First-principles data

Formula, Symmetry, Case, Theory, Remark, Result
(1 0 0) SZr3 surface, "I-4, #82", 10.7 Å thick film, DFT-PBEsol, -, surface energy per unit area 1.84 J/m2
InSbS, C2/m, -, r²SCAN+D3(BJ), -, atomic volume 29.6 Å^3/atom
CoFeRh2, "I-4m2, #119", "neutral Co monovacancy (VCo), supercell of 32 atoms", DFT (r2SCAN), -, DOS within ~0.4 eV of EF 0.994 states/eV per atom; spin polarisation near the Fermi level -23.59 %; highest spin magnetic moment among all atomic sites 3.315 μ_B
LaMg2Zn2, "I4/mmm, #139", -, DFT (LDA), doubtful: it includes the strain energy of another functional's geometry, formation energy from the elements -0.20 eV atom⁻¹
BaGeIrO6, "P312, #149", -, DFT-PBEsol, not the ground state; doubtful, atomic volume 14.4 Å^3/atom
Mn3Si, Pmmn, "(001) surface, 4.2 Å film", DFT-PBEsol, "doubtful: the cells may differ in a second way, such as a distortion that only some of them made, so their differences needn't come from the stated change", DOS within ~0.2 eV of EF 1.113 states/eV per atom; spin polarisation near the Fermi level -21.54 %; highest spin magnetic moment among all atomic sites 2.712 μ_B
(1 0 0) orthorhombic perovskite F3FeNa surface, -, 8.5 Å thick film, WC, doubtful: it includes the strain energy of another functional's geometry, surface energy per unit area 0.57 J/m2
Bi2RhZr6, "P-62m, #189", "Pb replacing Bi (PbBi), 1 out of 6", PET-OMat-S (machine-learned potential), -, substitution energy 0.25 eV